Calculated properties

| Crystal | Case | Functional | Remark | Solute binding energy at the most stable site relative to a substitutional site in bulk Mo, negative if bound [eV] |
|---|---|---|---|---|
| W at the Σ5 symmetric tilt grain boundary with [001] tilt axis and (210) GB plane in bcc Mo | solute coverage of one atom per 0.89 nm² | PBEsol | the same calculation in r2SCAN missed its lab check | -0.01 |